WMo₃S₈ (space group P-6m2, no. 187) was studied in r²SCAN+rVV10, where its elastic constant C11 equals 238 GPa, its elastic constant C12 equals 60.7 GPa, its elastic constant C13 equals 10.3 GPa, its elastic constant C33 equals 48.9 GPa and its elastic constant C44 equals 15.5 GPa.
Within r²SCAN+U, Cs₃Y₃PuO₈ (space group R-3m, no. 166) is found to have a distance to the convex hull of 17 meV atom⁻¹ and a calculated density of 5.81 g cm⁻³.
Within r²SCAN, Ce₄Si₂O₇S₃ (space group I4₁/amd, no. 141) is found to have a NN Si–O separation of 1.62 Å, a NN Ce–O separation of 2.41 Å and a NN Ce–S separation of 2.89 Å.
Within r²SCAN+rVV10, Ba₇In₂SbN₂ (space group Cmmm, no. 65) is found to have an In magnetic moment of 0.10 μB.
TiSeS (space group P21/m) was studied in r²SCAN+rVV10, where its spectral reflectance R(λ) at 450 nm equals 25 %, its spectral reflectance R(λ) at 550 nm equals 39 %, its spectral reflectance R(λ) at 633 nm equals 50 % and its spectral reflectance R(λ) at 650 nm equals 50 %.
PrNiB₄ (space group I4/mmm, no. 139) was studied in r²SCAN, where its interband part of Im ε(ω) at a photon energy of 0.5 eV equals 50, its interband part of Im ε(ω) at a photon energy of 0.75 eV equals 35, its interband part of Im ε(ω) at a photon energy of 1 eV equals 22, its interband part of Im ε(ω) at a photon energy of 1.25 eV equals 25, its interband part of Im ε(ω) at a photon energy of 1.5 eV equals 24 and its interband part of Im ε(ω) at a photon energy of 2 eV equals 16.
C12H18CdN2O6 (space group C2/c) was studied in r²SCAN+rVV10 shifted to the HSE06 gap, where its refractive index n (λ → ∞) equals 1.69, its electronic part of the relative permittivity (ε_el) equals 2.86, its index of refraction n for 589 nm light equals 1.72, its Δn(λ → ∞) equals 0.221, its birefringence (λ = 589 nm) equals 0.263 and its Abbe's number equals 27.
Within HSE, C₈H₅NO₄ (space group Pna2₁, no. 33) is found to have a calculated E_g^dir of 3.95 eV and a calculated energy gap including spin-orbit interaction of 3.89 eV.
Within r²SCAN, Ba₂Fe₂OS₂F₂ (space group I4/mmm, no. 139) is found to have a highest spin moment in any atom-centred sphere of 3.26 μB and an energy by which the best altermagnetic configuration is favored over the best non-altermagnetic one of -49 meV per magnetic atom.
Within r²SCAN, SrRhPdAl₅ (space group Imm2, no. 44) is found to have a shear modulus μ of 42.0 GPa, a Young's modulus E of 107 GPa, a lateral contraction ratio ν of 0.28, a calculated density of 4.77 g cm⁻³, a K of 79.0 GPa and a universal anisotropy of 0.26.
Within r²SCAN, Rb₂Cr₂UO₁₀ (space group P-1, no. 2) is found to have an average QTAIM charge of Rb of 0.91 e, an average QTAIM charge of Cr of 2.18 e, an average QTAIM charge of U of 3.07 e and an average QTAIM charge of O of -0.93 e.
Na₂Sr₃CeS₆ (space group C2/m, no. 12) was studied in r²SCAN+rVV10, where its calculated bandgap energy equals 1.37 eV.
CsAcVS₄ (space group P2₁/m, no. 11) was studied in r²SCAN+rVV10, where its calculated E_g^dir equals 0.34 eV and its calculated energy gap including spin-orbit interaction equals 0.31 eV.
HfMoO4 (space group C2/m) was studied in r²SCAN+U, where its electron mass 36° off the ab-plane normal equals 1.4 m_0, its electron mass parallel to the b-axis equals 3.3 m_0 and its m_e* (36° from [100]) equals 10 m_0.
Within r²SCAN, MgScZrS₄ (space group Imma, no. 74) is found to have an atomic volume of 21.6 Å3/atom.
Within r²SCAN, La₂Zn₃Ge₄ (space group Cmce, no. 64) is found to have a mean Bader atomic volume of lanthanum of 22.0 Å³, a mean Bader atomic volume of zinc of 15.5 Å³ and a mean Bader atomic volume of germanium of 23.2 Å³.
Ti₂IrAu (space group P4/mmm, no. 123) was studied in r²SCAN, where its interband part of Im ε(ω) at a photon energy of 3 eV equals 17 and its interband part of Im ε(ω) at a photon energy of 5 eV equals 13.
Within r²SCAN, La₂Pd₂SiAs (space group P-6m2, no. 187) is found to have an intraband plasma frequency of 3.11 eV, a v_F,rms of 4.62 ×10⁵ m/s, a resistivity–mean free path product (ρλ) of 26.7 ×10⁻¹⁶ Ω m², a smallest principal plasma frequency of 0.86 eV, a largest intraband plasma frequency of 3.76 eV and a ρ × λ (best axis) of 18.8 ×10⁻¹⁶ Ω m².
Within r²SCAN shifted to the HSE06 gap, Li₂PbCeSe₄ (space group P2/m, no. 10) is found to have a calculated offset of the absorption onset above the band gap of 0.30 eV, a photon energy hν at the 10 per micron onset of direct absorption of 1.62 eV, an α_dir(589 nm) of 12 per μm and an ideal PCE at 0.5 μm absorber thickness (direct transitions only) of 23.3 %.
CsCaTiCl₆ (space group C2, no. 5) was studied in r²SCAN+U+rVV10, where its electric field gradient V_zz at Cs equals -6.09 ×10²¹ V/m², its EFG asymmetry parameter η at the Cs site equals 0.07, its abs(C_Q) for Cs equals 0.505 MHz, its maximum cesium nuclear quadrupole resonance (NQR) frequency equals 0.108 MHz, its electric field gradient V_zz at Ca equals 0.99 ×10²¹ V/m² and its EFG asymmetry parameter η at the Ca site equals 0.18.
Pt8Si2B (space group C2/m) was studied in r²SCAN, where its total DOS at the Fermi energy calculated with SOC equals 0.33 per eV per atom and its E_coh with spin-orbit coupling equals 5.58 eV atom⁻¹.
ScPd8In2 (space group C2/m) was studied in r²SCAN, where its ρ × λ (worst axis) equals 18.7 ×10⁻¹⁶ Ω m².
LaCuGe₃ (space group P2/m, no. 10) was studied in r²SCAN, where its 400–700 nm absorption cross section per volume of a sphere in water in the small-particle limit equals 13 μm²/μm³ and its 700–1350 nm absorption cross section per volume of a sphere in water in the small-particle limit equals 4.0 μm²/μm³.
C₁₉H₁₂O₂S₂ (space group C2/c, no. 15) was studied in r²SCAN+rVV10 shifted to the HSE06 gap, where its refractive index along the b axis at 589 nm equals 1.80, its real part of the refractive index at 589 nm with the electric field 31° off the a axis equals 2.09 and its refractive index (589 nm, 50° from c) equals 2.35.